Calculated properties

Within PET-OMAD-S (machine-learned potential), Nb5C2N3 in R-3m is found to have an atomic volume of 10.8 Å³ per atom.

Within DFT-PBE, Ba2BiPbS6 in C2/m is found to have a mean bond length between the S site and its 2 nearest neighbours of 2.699 Å.

FePt$_{3}$Co$_{2}$ in #47 was studied in MACE-MPA-0 (machine-learned potential) (remark: without LO-TO splitting), where its highest Γ-point phonon frequency equals 210 1/cm.

Within DFT-PBEsol, La$_{4}$CuAlO$_{8}$ in #12 (+1.2% isotropic strain within the (010) plane) (remark: doubtful) is found to have a reciprocal of the direction-averaged inverse hole effective mass of 2.597 m_0.

YSc$_{2}$In$_{2}$N$_{5}$ in #166 was studied in MACE-MPA-0 (machine-learned potential), where its Voigt–Reuss–Hill shear modulus equals 93.80 GPa, its aggregate Young's modulus Y (VRH) equals 235.0 GPa, its C$_{11}$ equals 335.6 GPa, its C$_{12}$ equals 107.9 GPa, its C$_{13}$ equals 81.27 GPa and its C$_{33}$ equals 239.5 GPa.

AlTaO4 in I-4m2 (on the lattice of ScTaO4) was studied in DFT-PBEsol, where its mean nearest-neighbor separation equals 2.027 Å and its mean bond length between the Al site and its 6 nearest neighbours equals 2.039 Å.

Within DFT-PBE, a sheet of NbTe2 is found to have an average DOS within approximately ±0.2 eV of the Fermi level of 1.047 states/eV per atom and an average in-plane Young's modulus of the sheet of 52.46 N/m.

Within r2SCAN+rVV10, ordered AlP$_{0.5}$Sb$_{0.5}$ in #160 (+2% isotropic strain within the (0001) plane) is found to have an atomic volume of 25.3 Å³ per atom.

TiTa in P4/mmm was studied in MACE-MPA-0 (machine-learned potential), where its lowest optical phonon frequency at Γ (imaginary shown as negative) equals 70.20 1/cm.

fcc Ti (uniaxial strain ∥ [110]: +0.8%) was studied in DFT-PBE, where its average DOS within approximately ±0.2 eV of the Fermi level equals 1.735 states/eV per atom, its Fermi velocity averaged over the Fermi surface equals 3.361 10⁵ m/s, its strain energy per atom equals 0.251 meV atom⁻¹ and its applied uniaxial stress (σ > 0 for tension) equals 0.868 GPa.

TaW$_{4}$Ru$_{3}$ in #123 was studied in DFT-PBE, where its formation energy equals 0.07 eV per atom.

Within DFT-PBE, In$_{2}$GaAlO$_{6}$ in #187 is found to have a total (electronic + ionic) dielectric constant of 11.9.

Within DFT-PBE, phenacite-type Ge$_{3}$N$_{4}$ (+1% isotropic strain within the (0001) plane) is found to have an electron band mass of 0.22 m_0.

Within PBE+D4, CdZn$_{2}$O$_{3}$ in #44 (biaxially strained by +1.5% in the (100) plane, cell otherwise fixed) is found to have a strain energy per atom of 5.083 meV atom⁻¹ and an average in-plane stress (tensile positive) of 3.893 GPa.

Na2LiS3 in Amm2 (+2% biaxial strain in the (001) plane) was studied in RPBE, where its theoretical VBM–CBM gap equals 0.62 eV.

SnNbGe$_{2}$ in #115 was studied in RPBE (remark: without LO-TO splitting), where its highest Γ-point phonon frequency equals 251 1/cm.